Simulation summary

| Compound | Symmetry | Functional | Result |
|---|---|---|---|
| NiMn5O12 | C2/m, #12 | r2SCAN+U+rVV10 | a-axis hole mass m_h,a 3.2 mₑ; m_h* along b 3.2 mₑ; hole effective mass m_h* normal to the (001) plane 8.5 mₑ |
| Nd6CdSi2S14 | P3 | r²SCAN | effective hole mass parallel to the ab plane 2.2 mₑ; m*_h,∥c 4.2 mₑ |
| Bi2O2S | I4/mmm | r²SCAN | effective hole mass parallel to the ab plane 0.58 mₑ; m*_h,∥c 9.9 mₑ |
| ABW-type RbAlSiO4 | - | r²SCAN | a-axis hole mass m_h,a 2.0 mₑ; m_h* along b 4.8 mₑ; m*_h,∥c 22 mₑ |
| Y4AlSiO8N | P21/c | r²SCAN | hole band mass in a direction inclined at 4° to [100] 1.6 mₑ; hole effective mass at 4° from the normal to the ab plane 24 mₑ; m_h* along b 42 mₑ |
| Fr2AmF8 | I4/mmm, #139 | r²SCAN | effective hole mass parallel to the ab plane 16 mₑ; m*_h,∥c 12 mₑ |
| Na3RhH4 | Cmcm, #63 | r²SCAN | a-axis hole mass m_h,a 0.31 mₑ; m*_h,∥c 23 mₑ; m_h* along b 32 mₑ |
| MoO(P2O7) | C2/m, #12 | r2SCAN+rVV10 | m_h* along b 2.6 mₑ |
| BaAl2Te2Se2 | Cccm, #66 | r2SCAN+rVV10 | m_h* along b 0.35 mₑ; a-axis hole mass m_h,a 1.0 mₑ; m*_h,∥c 7.7 mₑ |
| Cs2RbTaPo4 | I-42m, #121 | r2SCAN+rVV10 | effective hole mass parallel to the ab plane 0.88 mₑ; m*_h,∥c 1.1 mₑ |
| Li2NbVOs2Ge2 | P-4m2 | r²SCAN | effective hole mass parallel to the ab plane 0.53 mₑ; m*_h,∥c 0.42 mₑ |
| PtScTaO6 | P42nm, #102 | r²SCAN | effective hole mass parallel to the ab plane 2.0 mₑ; m*_h,∥c 26 mₑ |
| C11H15CrN2O10 | C2/c, #15 | r2SCAN+rVV10 | m*_h,∥c 4.1 mₑ; m_h* along b 31 mₑ; effective hole mass m_h along the reciprocal axis a* 34 mₑ |
| TlRuCl6 | R-3m, #166 | r2SCAN+rVV10 | effective hole mass parallel to the ab plane 1.3 mₑ; m*_h,∥c 4.1 mₑ |
| MgS | R3m, #160 | r²SCAN | effective hole mass parallel to the ab plane 3.1 mₑ; m*_h,∥c 1.7 mₑ |
| AcScO2Se | P4mm | r²SCAN | effective hole mass parallel to the ab plane 0.79 mₑ; m*_h,∥c 4.7 mₑ |
| NaHgBr3 | P-1, #2 | r2SCAN+rVV10 | hole effective mass at 22° from the a* axis 1.6 mₑ; hole effective mass at 16° from the b axis 2.9 mₑ; hole effective mass at 19° from [10−1] 7.5 mₑ |
| Sr2Ir3O8 | C2/m | r²SCAN | m_h* along b 2.1 mₑ; hole effective mass at 2 degrees from the crystallographic c direction 4.1 mₑ; hole effective mass at 2° from the a* axis 8.6 mₑ |
| Zr2ON2 | P1, #1 | r²SCAN | hole effective mass at 4° from [101] 1.0 mₑ; hole effective mass at 11° from [011] 1.8 mₑ; hole effective mass at 11° from [110] 5.1 mₑ |
| Na2SmBiSe4 | P2/m, #10 | r2SCAN+rVV10 | hole band mass in a direction inclined at 11° to [100] 0.24 mₑ; hole effective mass at 11° from the normal to the ab plane 1.0 mₑ; m_h* along b 1.2 mₑ |
| Bi2CdS4 | C2/m, #12 | r2SCAN+rVV10 | m_h* along b 0.55 mₑ; hole band mass in a direction inclined at 12° to [100] 1.1 mₑ; hole effective mass at 12° from the normal to the ab plane 3.0 mₑ |
| MgGa2Te4 | I-42m | r2SCAN+rVV10 | effective hole mass parallel to the ab plane 0.46 mₑ; m*_h,∥c 0.81 mₑ |
| Pb2O3 | Pnma | r²SCAN | m*_h,∥c 1.4 mₑ; a-axis hole mass m_h,a 1.4 mₑ; m_h* along b 2.2 mₑ |
| CsSrPSe4 | P21/m, #11 | r2SCAN+rVV10 | m_h* along b 0.45 mₑ; a-axis hole mass m_h,a 4.8 mₑ; hole effective mass m_h* normal to the (001) plane 32 mₑ |